wurtzite GaN (space group P63mc), Fe on Ga's site next to a vacancy of Ga, in its lowest form at each charge by DFT-HSE06 (remark: the spin is unsure; not checked against measurements) -> relaxation volume in charge state 0 3.6 Å3, biaxial strain coefficient of the formation energy, (001) plane, tensile strain positive, charge state q = 0 -82 meV/%, strain sensitivity of the defect formation energy under [100] uniaxial tensile stress, signed minimum over orientations (q = 0) -30 meV/%, rate of change of the formation energy with uniaxial-stress tensile strain along [100], q = 0, highest value over orientations -23 meV/%
Fe adatom on bare RuAl(110) by r²SCAN+rVV10 (remark: this method missed its lab check on barriers; the program warned about an electronic state; the slab's magnetism may be an artefact) -> adatom migration barrier for hopping in the most favourable direction 0.799 eV
Si0.5Ge0.5(100)-(2×1), with one H on each dimer atom, then modified (added HCl: 2.4 per nm²), recoil ejection of Cl from the surface, kick along the outward normal to the Cl atom, which has 1 Cl-Si bond to the surface and is outermost, 1.22 nm² cell at 0 K by DFT-r2SCAN (remark: Bader's method divides the host's own bonds unreliably) -> pre-recoil average Bader net charge of the silicon atoms bonded to it 2.14 e
ZrN (zirconium(III) nitride) (space group #225), interstitial antimony by DFT-r2SCAN (remark: not checked against measurements; it pushes an atom of N off its site) -> Sb defect formation energy (reference: elemental bulk Sb) 11.90 eV